Simulation summary

## orthorhombic BaAg₂SiS₄ in I222, (100) facet
DFT (r2SCAN) results
remark: perhaps lowered by a distortion
surface energy σ: 0.40 J/m2